DFT results

high-temperature clinoenstatite (magnesium metasilicate), Li-for-Mg substitution (Li_Mg), site 4e at 0 0.74 0.25 / HSE06 (remark: further charges may be stable) / (0/-1) defect level above the top of the valence band: 0.96 eV / (0/-1) defect level below the bottom of the conduction band: 5.62 eV
6-manganese tetraphosphide (space group P-1, #2), (001) surface plane, P-terminated, with P and Mn beneath / r²SCAN / shift of the outer P atoms toward the vacuum, relative to the slab midplane: -0.06 angstrom